[r2SCAN+U] triclinic K₂FeAlB₂P₄O₁₆(OH)₂ [P1]: calculated VBM–CBM gap = 3.05 eV